BaSrTiZrO6 [F-43m], -0.8% biaxial strain in the (001) plane by GGA-PBEsol -> crystallographic density Dx 5.838 g/cm^3, average nearest-neighbor distance 2.142 Å, minimum first-shell distance around Sr 2.838 Å, maximum first-shell Sr–neighbour separation r_max 2.856 Å, perpendicular strain ε⊥ along the (001) normal 0.469 %
O4Sn3Zn [P4mm] by PBE+D3(BJ) -> crystallographic density Dx 5.856 g/cm^3, average nearest-neighbor distance 2.157 Å, unit-cell parameter a 3.871 Å, c lattice constant 9.188 Å, average of the 4 shortest interatomic distances from the Zn site 2.008 Å
rutile hafnium oxide by LDA -> crystallographic density Dx 9.567 g/cm^3, average nearest-neighbor distance 2.065 Å, unit-cell parameter a 4.789 Å, c lattice constant 3.186 Å, average of the 6 shortest interatomic distances from the Hf site 2.068 Å [observed: HfO2 (tetragonal, P42/nmc): density 10.1 g/cm³]
BIn2Sb3 [Imm2] by r²SCAN -> crystallographic density Dx 5.844 g/cm^3, average nearest-neighbor distance 2.486 Å, unit-cell parameter a 4.263 Å, b 12.94 Å, c lattice constant 6.242 Å, average of the 4 shortest interatomic distances from the B site 2.374 Å
Nb2S5 [Pmmn] by LDA -> crystallographic density Dx 3.352 g/cm^3, average nearest-neighbor distance 2.261 Å, unit-cell parameter a 4.597 Å, b 15.09 Å, c lattice constant 4.943 Å, average distance from the S site to the atoms in its nearest-neighbour shell 2.380 Å
WReSSe3 [P3m1] by PBE+D3(BJ) -> crystallographic density Dx 9.319 g/cm^3, average nearest-neighbor distance 2.481 Å, unit-cell parameter a 3.247 Å, c lattice constant 12.47 Å, average of the 6 shortest interatomic distances from the W site 2.530 Å
B1 chromium nitride by GGA-PBEsol (remark: not the ground state) -> crystallographic density Dx 6.580 g/cm^3, average nearest-neighbor distance 2.027 Å, unit-cell parameter a 4.054 Å, average of the 6 shortest interatomic distances from the Cr site 2.027 Å [observed: density 6.12 g/cm³ (fcc), a = 4.14 Å (fcc metal lattice, 298 K)]
CPbSiSn [P3m1] by GGA-PBE -> crystallographic density Dx 6.721 g/cm^3, average nearest-neighbor distance 2.257 Å, unit-cell parameter a 3.486 Å, c lattice constant 8.591 Å, average of the 4 shortest interatomic distances from the Pb site 3.303 Å
ordered In1.5Ga0.5O3 [R-3], R-3 order with 50% unlike pairs by GGA-PBEsol -> crystallographic density Dx 7.069 g/cm^3, average nearest-neighbor distance 2.058 Å, unit-cell parameter a 5.390 Å, c lattice constant 28.58 Å
GeHf2O8Zr [P-4m2] by GGA-PBE -> crystallographic density Dx 8.041 g/cm^3, average nearest-neighbor distance 2.014 Å, unit-cell parameter a 3.541 Å, c lattice constant 10.69 Å, average of the 4 shortest interatomic distances from the Ge site 1.979 Å
B1 sodium iodide by r²SCAN -> crystallographic density Dx 3.717 g/cm^3, average nearest-neighbor distance 3.223 Å, unit-cell parameter a 6.446 Å, average of the 6 shortest interatomic distances from the I site 3.223 Å [observed: density 3.67 g/cm³ (undoped), a = 6.473 Å (rocksalt, 298 K)]
CuMgO2 [Cm] by GGA-PBE -> crystallographic density Dx 4.138 g/cm^3, average nearest-neighbor distance 1.965 Å, unit-cell parameter a 10.42 Å, b 6.533 Å, c lattice constant 7.679 Å, angle between the a and c axes of the conventional cell 132.6 degrees
CuO6Sn2Zn3 [Pmm2], at 6 GPa by PBE+D3(BJ) -> crystallographic density Dx 6.602 g/cm^3, average nearest-neighbor distance 1.976 Å, average of the 4 shortest interatomic distances from the Cu site 2.439 Å
AlB2-type TiB2 [P6/mmm] by r²SCAN -> crystallographic density Dx 4.504 g/cm^3, average nearest-neighbor distance 1.958 Å, unit-cell parameter a 3.027 Å, c lattice constant 3.228 Å, average of the 12 shortest interatomic distances from the Ti site 2.379 Å [observed: density 4.52 g/cm³ (AlB2 type, X-ray density), a = 3.032, c = 3.222 Å (hexagonal)]
COSc2 [R-3m] by GGA-PBEsol -> crystallographic density Dx 4.195 g/cm^3, average nearest-neighbor distance 2.255 Å, unit-cell parameter a 3.207 Å, c lattice constant 15.72 Å, average of the 6 shortest interatomic distances from the Sc site 2.269 Å
ordered BaHf0.5Zr0.5O3 [Fm-3m], -1% biaxial strain in the (001) plane by GGA-PBEsol -> crystallographic density Dx 7.429 g/cm^3, average nearest-neighbor distance 2.237 Å, minimum first-shell distance around Ba 2.921 Å, maximum first-shell Ba–neighbour separation r_max 2.943 Å, perpendicular strain ε⊥ along the (001) normal 0.521 %
ReV2W [Fm-3m] by GGA-PBEsol -> crystallographic density Dx 14.17 g/cm^3, average nearest-neighbor distance 2.619 Å, unit-cell parameter a 6.048 Å, average of the 8 shortest interatomic distances from the Re site 2.619 Å
CoMnSn4 [I422] by GGA-PBE (remark: not the ground state) -> crystallographic density Dx 8.372 g/cm^3, average nearest-neighbor distance 2.772 Å, unit-cell parameter a 6.564 Å, c lattice constant 5.420 Å, average of the 10 shortest interatomic distances from the Co site 2.785 Å
InPb3 [Fm-3m] by GGA-PBE -> crystallographic density Dx 9.838 g/cm^3, average nearest-neighbor distance 3.430 Å, unit-cell parameter a 7.922 Å, average of the 8 shortest interatomic distances from the In site 3.430 Å
ordered W0.5Mo0.5O3 [P4/mmm], P4/mmm order with 67% unlike pairs by r²SCAN -> crystallographic density Dx 5.683 g/cm^3, average nearest-neighbor distance 1.898 Å
HfO9Sr3Ti2 [P4/mmm] by GGA-PBE -> crystallographic density Dx 5.794 g/cm^3, average nearest-neighbor distance 2.145 Å, unit-cell parameter a 4.035 Å, c lattice constant 11.99 Å, average of the 6 shortest interatomic distances from the Hf site 2.048 Å
BrTa2 [C2/m] by r²SCAN -> crystallographic density Dx 12.61 g/cm^3, average nearest-neighbor distance 2.680 Å, unit-cell parameter a 5.172 Å, b 3.427 Å, c lattice constant 6.589 Å, angle between the a and c axes of the conventional cell 95.19 degrees
AlGaNSb [P3m1] by GGA-PBEsol -> crystallographic density Dx 5.188 g/cm^3, average nearest-neighbor distance 2.118 Å, unit-cell parameter a 3.602 Å, c lattice constant 6.622 Å, average of the 4 shortest interatomic distances from the Sb site 2.641 Å
AlBLa3 [Pm-3m] by GGA-PBE -> crystallographic density Dx 5.093 g/cm^3, average nearest-neighbor distance 2.865 Å, unit-cell parameter a 5.292 Å, average of the 2 shortest interatomic distances from the La site 2.646 Å